Simulation summary

compound  space group  system  theory  surface energy [J m⁻²]
Zn4Te3Se  P-43m  (100) surface  r²SCAN  0.45
BaCuInF7  C2/c  (111) slab  r²SCAN  0.46
ZnHfN2  P3m1  (10-12) slab  r²SCAN  1.52
Zr4TlC3  R-3m  (01-18) slab  r²SCAN  1.60